gallium zinc oxide (amorphous, 1 Ga per 1 Zn), Ga atom (neighbours O at 1.82, 1.87, 1.88, 2.08 and 2.28 Å; nearest metal Zn at 2.90 Å; 2.42 Å from the defect) at interstitial H (charge +1; as a hydroxyl; nearest metals Zn at 2.4 Å, Ga at 2.4 Å, Zn at 2.4 Å, Ga at 2.6 Å and Zn at 3.0 Å)
functional: LAK ΔSCF on r2SCAN geometries
remark: not checked against measurements; a learned potential made the glass; without the cell's charged background, about 0.2 eV higher per unit of positive charge
core-level Ga 2p binding-energy shift (relative to its element's mean in the defect-free film): 0.80 eV

amorphous In-Ga-Zn oxide (In:Ga:Zn = 3:2:1), Ga atom (with a share of the trapped electrons; neighbours O at 1.87, 1.93, 1.98 and 2.24 Å; nearest metal In at 2.58 Å; 1.64 Å from the defect) at an O vacancy (charge 0; the missing O was bonded to 1 In, 2 Ga and 1 Zn; nearest metals In at 1.6 Å, Ga at 1.6 Å, Ga at 2.7 Å, Zn at 3.1 Å and Ga at 3.2 Å)
functional: HSE06 ΔSCF on r2SCAN geometries
remark: not checked against measurements; a learned potential made the glass; the structure isn't a minimum in HSE06
core-level Ga 2p binding-energy shift (relative to its element's mean in the defect-free film): -0.73 eV

bilayer of a-HfO2 on top of a-InGaZnO4, Ga atom (bonded to 3 O at 1.85 to 1.92 Å and 1 In at 2.77 Å; 1.5 Å from the defect's centre; 6.8 Å into the amorphous InGaZnO4 from the interface) at an O vacancy (charge 0; 6.3 Å into the amorphous InGaZnO4 from the interface) in a stack
functional: r2SCAN ΔSCF on HSE06 geometries
remark: atoms' shifts narrowly missed their lab check; one small model of the interface; includes a wider rearrangement of the stack
core-level Ga 2p binding-energy shift (relative to the same atom without the defect): -0.39 eV

indium gallium oxide (amorphous, 1 In per 5 Ga), Ga atom (with a share of the trapped electrons; neighbours O at 1.85, 1.92 and 1.94 Å; nearest metal Ga at 2.47 Å; 3.11 Å from the defect) at interstitial H (charge -1; as a hydroxyl; nearest metals Ga at 2.6 Å, In at 2.7 Å, Ga at 2.8 Å, Ga at 3.1 Å and Ga at 3.2 Å)
functional: HSE06 ΔSCF on r2SCAN geometries
remark: not checked against measurements; a learned potential made the glass; metals trap two of the electrons, and in HSE06 such forms are almost never as stable as charge +1; includes a lasting rearrangement of the glass; without the cell's charged background, about 0.2 eV higher per unit of positive charge
core-level Ga 2p binding-energy shift (relative to its element's mean in the defect-free film): -0.47 eV

amorphous In-Ga-Zn oxide (In:Ga:Zn = 2:1:3), Ga atom (neighbours O at 1.81, 1.82, 1.87 and 1.90 Å; nearest metal Zn at 2.80 Å), defect-free, quenched sample 5
functional: r2SCAN ΔSCF
remark: not checked against measurements; a learned potential made the glass
core-level Ga 2p binding-energy shift (relative to its element's mean in the defect-free film): 0.20 eV

HfO2-covered GaN(0001), Ga atom (bonded to 3 N at 1.92 to 1.95 Å and 1 O at 1.97 Å; 4.0 Å from the defect's centre; 0.9 Å into the GaN from the interface at the Ga face (0001) of GaN) at an O vacancy (charge +2; 2.5 Å into the amorphous HfO2 from the interface at the Ga face (0001) of GaN) in a stack
functional: r2SCAN ΔSCF on HSE06 geometries
remark: atoms' shifts narrowly missed their lab check; one small model of the interface
core-level Ga 2p binding-energy shift (relative to the mean line inside the GaN without the defect): 0.69 eV

bilayer of a-SiO2 on top of a-InGaZnO4, Ga atom (bonded to 3 O at 1.83 to 1.89 Å and 1 N at 1.91 Å; bonded to the added N; 2.7 Å into the amorphous InGaZnO4 from the interface) at an O vacancy with added N (charge 0; spin moment 1 μB; 1.3 Å into the amorphous InGaZnO4 from the interface) in a stack
functional: HSE06 ΔSCF
remark: atoms' shifts narrowly missed their lab check; one small model of the interface; the mean of any spin-split line
core-level Ga 2p binding-energy shift (relative to the same atom without the defect): -0.04 eV

amorphous In-Ga-Zn oxide (In:Ga:Zn = 1:3:6), nearest metal to an H on metal at an O vacancy holding two H (charge 0)
functional: HSE06 ΔSCF on r2SCAN geometries
remark: not checked against measurements; a learned potential made the glass; some sites include a lasting rearrangement of the glass
core-level Ga 2p binding-energy shift (relative to its element's mean in the defect-free film, mean over 7 sites where that is Ga): 0.16 eV
core-level Ga 2p binding-energy shift (relative to its element's mean in the defect-free film, lowest of 7 sites where that is Ga): -0.29 eV
core-level Ga 2p binding-energy shift (relative to its element's mean in the defect-free film, highest of 7 sites where that is Ga): 0.52 eV
scatter (1σ) of the core-level Ga 2p binding-energy shift (over 7 sites where that is Ga): 0.28 eV

gallium zinc oxide (amorphous, 5 Ga per 1 Zn), Ga atom (with a share of the trapped electrons; neighbours O at 1.87, 1.91 and 1.97 Å; nearest metal Ga at 2.40 Å; 1.56 Å from the defect) at an O vacancy holding one H (charge -1; as H on metal; the missing O was bonded to 3 Ga; nearest metals Ga at 1.6 Å, Ga at 1.7 Å, Ga at 2.1 Å, Ga at 3.2 Å and Ga at 3.6 Å)
functional: HSE06 ΔSCF on r2SCAN geometries
remark: not checked against measurements; a learned potential made the glass; metals trap two of the electrons; without the cell's charged background, about 0.2 eV higher per unit of positive charge
core-level Ga 2p binding-energy shift (relative to its element's mean in the defect-free film): -0.29 eV

Al2O3-covered Al0.25Ga0.75N(0001), Ga atom (bonded to 1 H at 1.66 Å, 3 N at 1.97 to 2.04 Å and 1 O at 2.01 Å; bonded to the added H; 0.8 Å into the Al0.25Ga0.75N from the interface at the Ga face (0001) of Al0.25Ga0.75N) at interstitial H (charge -1; 0.3 Å into the amorphous Al2O3 from the interface at the Ga face (0001) of Al0.25Ga0.75N) in a stack
functional: r2SCAN ΔSCF on HSE06 geometries
remark: atoms' shifts narrowly missed their lab check; one small model of the interface; the glass has partly ordered
core-level Ga 2p binding-energy shift (relative to the same atom without the defect): -0.81 eV

low-density non-crystalline InGaZnO4 (mass density 5.24 g/cm³), Ga atom (with a share of the trapped electrons; neighbours O at 1.85, 1.93 and 1.98 Å; nearest metal Ga at 2.55 Å; 1.46 Å from the defect) at an O vacancy (charge 0; the missing O was bonded to 2 Ga and 1 Zn; nearest metals Ga at 1.3 Å, Ga at 1.5 Å, Zn at 3.1 Å, Ga at 3.9 Å and In at 3.9 Å)
functional: LAK ΔSCF on r2SCAN geometries
remark: not checked against measurements; a learned potential made the glass
core-level Ga 2p binding-energy shift (relative to its element's mean in the defect-free film): -0.51 eV

amorphous Ga-Zn oxide (Ga:Zn = 2:1), Ga atom (neighbours O at 1.84, 1.87 and 1.87 Å; H at 1.56 Å; nearest metal Zn at 3.08 Å; 1.56 Å from the defect) at an O vacancy holding one H (charge +1; as H on metal; the missing O was bonded to 2 Ga and 1 Zn; nearest metals Ga at 1.8 Å, Zn at 2.1 Å, Ga at 2.7 Å, Ga at 3.6 Å and Ga at 3.6 Å)
functional: r2SCAN ΔSCF
remark: not checked against measurements; a learned potential made the glass; without the cell's charged background, about 0.2 eV higher per unit of positive charge
core-level Ga 2p binding-energy shift (relative to its element's mean in the defect-free film): -0.16 eV

hexagonal GaN, Li atom occupying a Ga lattice site next to a missing N atom, charge +1, atom: Ga with 3 N at 1.86 to 1.88 Å, 2.3 Å from the defect
functional: PBEsol ΔSCF on r2SCAN geometries
remark: such values missed their lab check, which had only other elements
core-level Ga 2p binding-energy shift (relative to the perfect crystal): 1.28 eV

a-In–Ga–Zn–O with cation ratio In:Ga:Zn = 1:3:2, Ga atom (neighbours O at 1.83, 1.84, 1.85 and 1.85 Å; nearest metal Zn at 2.90 Å; 2.33 Å from the defect) at an O vacancy (charge +2; the missing O was bonded to 1 In, 2 Ga and 1 Zn; nearest metals In at 2.0 Å, Ga at 2.3 Å, Zn at 2.4 Å, Ga at 2.4 Å and In at 2.7 Å)
functional: r2SCAN ΔSCF
remark: not checked against measurements; a learned potential made the glass; includes a lasting rearrangement of the glass; without the cell's charged background, about 0.2 eV higher per unit of positive charge
core-level Ga 2p binding-energy shift (relative to its element's mean in the defect-free film): 0.18 eV

a-In–Ga–Zn–O with cation ratio In:Ga:Zn = 1:4:1, Ga atom (with a share of the trapped electrons; neighbours O at 1.87, 1.89 and 1.90 Å; nearest metal Ga at 2.59 Å; 1.54 Å from the defect) at an O vacancy (charge 0; the missing O was bonded to 2 Ga and 1 Zn; nearest metals Ga at 1.5 Å, Ga at 1.6 Å, Zn at 2.2 Å, Zn at 3.6 Å and Zn at 3.6 Å)
functional: LAK ΔSCF on r2SCAN geometries
remark: not checked against measurements; a learned potential made the glass
core-level Ga 2p binding-energy shift (relative to its element's mean in the defect-free film): -0.34 eV

gallium zinc oxide (amorphous, 1 Ga per 2 Zn), Ga atom (neighbours O at 1.80, 1.86 and 1.89 Å; H at 1.61 Å; nearest metal Zn at 2.52 Å; 1.61 Å from the defect) at an O vacancy holding one H (charge +1; as H on metal; the missing O was bonded to 2 Ga and 1 Zn; nearest metals Ga at 2.1 Å, Zn at 2.3 Å, Ga at 2.4 Å, Ga at 3.0 Å and Zn at 3.2 Å)
functional: r2SCAN ΔSCF
remark: not checked against measurements; a learned potential made the glass; includes a lasting rearrangement of the glass; without the cell's charged background, about 0.2 eV higher per unit of positive charge
core-level Ga 2p binding-energy shift (relative to its element's mean in the defect-free film): 0.15 eV